PBEsol predicts that β-diplatinum silicide (under uniaxial strain of +3% in the [1-100] direction, other dimensions fixed) has a near-Fermi-level density of states (DOS, window half-width ≈ 0.2 eV) of 0.201 states/eV per atom, a total energy per atom referenced to zero strain of 10.13 meV atom⁻¹ and a tension-positive uniaxial stress of 7.258 GPa.
PBE0@PBE gives Cd6SeSTe4 (space group P3) a computed VBM–CBM gap of 1.8 eV.
PBEsol predicts that Sr2HfSnO6 (space group P4/mmm) has a mass density of 6.950 g cm⁻³, an average nearest-neighbor distance ⟨d_NN⟩ of 2.202 Å, a unit-cell parameter a of 4.090 Å, a c of 8.121 Å and an average distance from the Sn site to its 6 nearest neighbors of 2.037 Å.
PBEsol predicts that rock salt rubidium chloride (biaxially strained by +1.5% in the (001) plane) has a wavenumber of the lowest-lying optical phonon at the Brillouin zone centre (negative if imaginary) of 100.2 1/cm and an average high-frequency dielectric constant of 2.364. Measurements on unstrained RbCl (Fm-3m) find an electronic permittivity of 2.19.